Computed values

[HSE06 hybrid DFT] Si-I, substitutional Sn neighboring Fe in an interstitial position, charge +1, spin 3/2, about C2v symmetry, nucleus: Fe with 9 Si at 2.42 to 2.79 Å and 1 Sn at 2.76 Å, part of the defect and with the most spin (remark: transition-metal guests' couplings missed their lab check; the orbital term is left out, and may be large): ⁵⁷Fe hyperfine principal value of smallest magnitude = -10.9 MHz, principal component of the ⁵⁷Fe hyperfine tensor (second largest in magnitude) = -13.2 MHz, principal ⁵⁷Fe hyperfine coupling constant of largest magnitude = -18.9 MHz, core contribution to A_iso(⁵⁷Fe) = -30.0 MHz
[transition-state theory on rev-vdW-DF2//r²SCAN+rVV10] bare W(110) surface, reaction HfCl4 → HfCl3* + Cl* at a full inhibitor layer of ethanol (bound by EtOH → C2H5O* + ½ H2; 6.7 per nm²), 1.48 nm² cell, gas at 10 Pa (remark: not checked against measurements; a product has no bond to the surface, and might desorb; from a constrained structure, not a true saddle; includes a rearrangement of the surface; the inhibitors move aside, over an unknown barrier; the top may be a constrained point on the way into the layer; with estimated vibrations): decadic logarithm of the reverse reaction rate constant, k in s⁻¹, at 250 °C = -6.7